Calculated properties

When ScTa4C4 (I4/m) is calculated with r2SCAN, the volumetric mass density is 12.03 g/cm^3, the energy relative to competing phases is 0 meV per atom, the atomisation energy per atom is 8.15 eV/atom and the density of states at the Fermi energy is 0.18 per eV per atom.

When MgPt$_{3}$Cu$_{2}$ (Cmmm, No. 65) is calculated with r2SCAN, the volumetric mass density is 14.51 g/cm^3, the energy relative to competing phases is 12 meV per atom, the atomisation energy per atom is 4.87 eV/atom and the density of states at the Fermi energy is 0.38 per eV per atom.

When AlSiCN (P3m1, No. 156) is calculated with r²SCAN+rVV10, the volumetric mass density is 3.25 g/cm^3, the energy relative to competing phases is 30 meV per atom and the atomisation energy per atom is 6.24 eV/atom.

When Ba$_{3}$SnTe$_{5}$ (I4/mcm, No. 140) is calculated with r²SCAN+rVV10, the volumetric mass density is 5.66 g/cm^3, the energy relative to competing phases is 85 meV per atom and the atomisation energy per atom is 3.93 eV/atom.

We ran r²SCAN+rVV10 on Cd$_{2}$Al$_{4}$S$_{7}$ (Fmm2, No. 42) and found that its volumetric mass density is 3.17 g/cm^3, its energy relative to competing phases is 32 meV per atom and its atomisation energy per atom is 4.09 eV/atom.

We ran r²SCAN+U on Cu$_{3}$O$_{4}$ (C2/m, No. 12) and found that its volumetric mass density is 5.82 g/cm^3, its energy relative to competing phases is 131 meV per atom and its density of states at the Fermi energy is 0.16 per eV per atom.

When Y2Ir7 (P63/mmc) is calculated with r2SCAN, the volumetric mass density is 16.15 g/cm^3, the energy relative to competing phases is 39 meV per atom, the atomisation energy per atom is 6.99 eV/atom and the density of states at the Fermi energy is 0.86 per eV per atom.

When AgCd2AlSe4 (I-42m) is calculated with r²SCAN+rVV10, the volumetric mass density is 5.33 g/cm^3, the energy relative to competing phases is -1 meV per atom and the atomisation energy per atom is 3.26 eV/atom.

We ran r2SCAN on ZrPt$_{8}$Si$_{4}$ (I4/mmm, No. 139) and found that its volumetric mass density is 14.83 g/cm^3, its atomisation energy per atom is 5.98 eV/atom and its density of states at the Fermi energy is 0.387 per eV per atom.

We ran HSE06 on NdTa$_{2}$O$_{5}$N (Pnma, No. 62) and found that its volumetric mass density is 8.70 g/cm^3 and its energy relative to competing phases is 53 meV per atom.

We ran r²SCAN+rVV10 on Cs$_{4}$In$_{3}$AlSi$_{2}$P$_{8}$ (I222, No. 23) and found that its volumetric mass density is 3.94 g/cm^3, its energy relative to competing phases is 39 meV per atom and its atomisation energy per atom is 3.45 eV/atom.

When ThPd$_{5}$Ga$_{2}$ (I4/mmm, No. 139) is calculated with r2SCAN, the volumetric mass density is 11.34 g/cm^3, the energy relative to competing phases is 28 meV per atom, the atomisation energy per atom is 4.79 eV/atom and the density of states at the Fermi energy is 0.23 per eV per atom.

When CdAlBS$_{4}$ (I$\bar{4}$, No. 82) is calculated with r²SCAN+rVV10, the volumetric mass density is 3.26 g/cm^3 and the atomisation energy per atom is 4.23 eV/atom.

We ran r2SCAN on V$_{9}$N$_{4}$ (R$\bar{3}$m, No. 166) and found that its volumetric mass density is 6.17 g/cm^3, its energy relative to competing phases is 19 meV per atom, its atomisation energy per atom is 5.70 eV/atom and its density of states at the Fermi energy is 0.60 per eV per atom.

When La2NiHfO6 (P21/c) is calculated with r²SCAN+U, the volumetric mass density is 7.76 g/cm^3 and the energy relative to competing phases is 9 meV per atom.

We ran HSE06 on Ca3Cu2ZnAs3 (P-62m) and found that its volumetric mass density is 4.76 g/cm^3.

When Cs$_{2}$RbPd$_{3}$In$_{5}$ (P$\bar{3}$m1, No. 164) is calculated with r²SCAN+rVV10, the volumetric mass density is 4.83 g/cm^3, the energy relative to competing phases is 57 meV per atom, the atomisation energy per atom is 2.99 eV/atom and the density of states at the Fermi energy is 0.49 per eV per atom.

When Ba2La7As3S6 (I4/mmm) is calculated with r2SCAN, the volumetric mass density is 5.39 g/cm^3, the atomisation energy per atom is 5.44 eV/atom and the density of states at the Fermi energy is 0.346 per eV per atom.

We ran r2SCAN on G-phase Zr$_{6}$Ni$_{16}$Ge$_{7}$ and found that its volumetric mass density is 8.56 g/cm^3, its energy relative to competing phases is -28 meV per atom, its atomisation energy per atom is 5.27 eV/atom and its density of states at the Fermi energy is 0.58 per eV per atom.

We ran r2SCAN on BiHf$_{8}$Zr$_{7}$O$_{32}$ (P1, No. 1) and found that its volumetric mass density is 8.16 g/cm^3, its energy relative to competing phases is 18 meV per atom and its atomisation energy per atom is 7.42 eV/atom.

When GeMo$_{7}$Si$_{16}$O$_{48}$ (P2, No. 3) is calculated with r²SCAN+U, the volumetric mass density is 3.82 g/cm^3 and the energy relative to competing phases is 81 meV per atom.

We ran r2SCAN on cadmium dihydroxide (Cd(OH)$_{2}$) (Cm, No. 8) and found that its volumetric mass density is 4.87 g/cm^3, its energy relative to competing phases is -27 meV per atom and its atomisation energy per atom is 3.44 eV/atom. As measured, it has a density of 4.81 g/cm³ (γ, monoclinic Im, powder, directly measured density, not X-ray).

When KNbO$_{2}$ (R$\bar{3}$m, No. 166) is calculated with r2SCAN, the volumetric mass density is 5.28 g/cm^3, the energy relative to competing phases is 252 meV per atom, the atomisation energy per atom is 5.34 eV/atom and the density of states at the Fermi energy is 0.46 per eV per atom.

We ran r2SCAN on Y$_{6}$NiGa$_{3}$Ge$_{2}$ (P2$_{1}$/m, No. 11) and found that its volumetric mass density is 5.69 g/cm^3, its energy relative to competing phases is 41 meV per atom, its atomisation energy per atom is 4.59 eV/atom and its density of states at the Fermi energy is 0.56 per eV per atom.